Simulation summary

| formula | symmetry | case | method | result |
|---|---|---|---|---|
| Sc2H2S | P-3m1 | - | r²SCAN | minimum over directions of the r2SCAN phonon-limited resistivity ρ at 300 K 10.96 μΩ-cm; resistivity ratio of the least conductive to the most conductive direction at the r2SCAN level 1.61; ρ_ph(77 K) from Ziman's formula with r2SCAN 1.21 μΩ-cm; r2SCAN relative temperature coefficient of the electron-phonon resistivity, d(ln ρ)/dT, at 300 K 0.421 % per K; Drude relaxation time at 300 K (r2SCAN) 29.3 fs; ħω_p (r²SCAN) 3.37 eV |
| silver scandium selenide AgScSe2 | R3m | - | r²SCAN | formation energy from the elements -1.27 eV/atom |
| intermetallic YSc2Al9 | P4/mmm | spin-orbit: if heavy | r²SCAN | electrical resistivity of a square nanowire 8 nm wide at 300 K (r2SCAN, with any SOC correction) 27.2 μΩ-cm |
| copper titanium oxide Cu2TiO4 | Imma | - | r²SCAN+U | magnetic moment 0.00 Bohr magnetons per atom |
| NaZnSnAs | P212121 | - | r²SCAN | magnetic moment 0.00 Bohr magnetons per atom |
| intermetallic TiTa2 | P-3m1 | - | r²SCAN+D4 | maximum atomic magnetic moment μ_max 0.44 Bohr magnetons; magnetisation μ_0M 0.00 T; magnitude of the spin polarization at the Fermi level 0.00 %; min(E_non-FM) − E_FM -9 meV per magnetic atom |
| Mg3B2 | R-3m | spin-orbit: if heavy | r²SCAN | r2SCAN logarithmically averaged phonon energy ħω_log, with the spin-orbit coupling correction if any 35.7 meV; r2SCAN λ⟨ω²⟩ with spin-orbit correction where applied 549 meV² |
| cobalt rhodium selenide CoRhSe3 | Pna2_1 | - | r²SCAN | cell volume per atom 17.2 Å3/atom |
| potassium lanthanum titanium oxide KLa5Ti5O18 | R3 | - | GGA-PBEsol | cell volume per atom 12.0 Å3/atom |
| GaSe (gallium(II) selenide) | R-3m | - | HSE | magnetic moment 0.00 Bohr magnetons per atom |
| niobium technetium sulfide NbTcS4 | Pm | - | HSE06+D3 | calculated direct band gap 1.87 eV; theoretical density 5.24 g cm⁻³; energy relative to competing phases -86 meV per atom |
| Ge2SeCl2 | R3m | - | r²SCAN+D4 | magnetic moment 0.00 Bohr magnetons per atom |